{"formula": "cuprite (red copper oxide)", "case": "neutral interstitial H atom (H_{i}), 24-atom host supercell", "xc": "GGA-PBEsol", "remark": "doubtful", "total magnetic moment per cell [Bohr magnetons]": 0.372, "highest spin magnetic moment among all atomic sites [Bohr magnetons]": 0.049}
{"formula": "Li4Mg2SiSn", "sg": "Cmm2, No. 35", "case": "neutral Si vacancy (V_{Si}), 32-atom host supercell", "xc": "GGA-PBEsol", "remark": "doubtful: the moment doesn't fit the electron count, so bands are partly filled on this k-mesh", "total magnetic moment per cell [Bohr magnetons]": 0.733, "highest spin magnetic moment among all atomic sites [Bohr magnetons]": 0.011}
{"formula": "BiSb3SeTe5", "sg": "Cm, No. 8", "case": "Ti-for-Sb substitution (Ti_{Sb}) (site 3 of 3), on 1 of 9 sublattice sites", "xc": "r2SCAN+D3(BJ)", "total magnetic moment per cell [Bohr magnetons]": 0.999, "highest spin magnetic moment among all atomic sites [Bohr magnetons]": 0.944}
{"formula": "NbVO5", "sg": "Cm, No. 8", "case": "Sn-for-Nb substitution (Sn_{Nb}), on 1 of 4 sublattice sites", "xc": "GGA-PBEsol", "remark": "doubtful", "total magnetic moment per cell [Bohr magnetons]": 0.334, "highest spin magnetic moment among all atomic sites [Bohr magnetons]": 0.050}
{"formula": "Mg2B2O5", "sg": "P-1", "case": "Ga substituting for Mg (site 2 of 2), 12.5% Ga", "xc": "GGA-PBE", "total magnetic moment per cell [Bohr magnetons]": 0.936}
{"formula": "WMoS3Se", "sg": "R3m, No. 160", "case": "Sb-for-Se substitution (Sb_{Se}), biaxially strained by -1.5% in the ordered crystal's own (0001) plane, 1 out of 4", "xc": "LDA", "remark": "doubtful: the moment doesn't fit the electron count, so bands are partly filled on this k-mesh", "total magnetic moment per cell [Bohr magnetons]": 0.606, "highest spin magnetic moment among all atomic sites [Bohr magnetons]": 0.126}
{"formula": "Sn4S7Se", "sg": "P3m1, No. 156", "case": "P-for-S substitution (P_{S}) (site 3 of 7), on 1 of 21 sublattice sites", "xc": "LDA", "total magnetic moment per cell [Bohr magnetons]": 1, "highest spin magnetic moment among all atomic sites [Bohr magnetons]": 0.556}
{"formula": "CdSbS2Br", "sg": "C2/m, No. 12", "case": "Si-for-Sb substitution (Si_{Sb}), 25% Si-doped", "xc": "GGA-PBEsol", "total magnetic moment per cell [Bohr magnetons]": 1, "highest spin magnetic moment among all atomic sites [Bohr magnetons]": 0.203}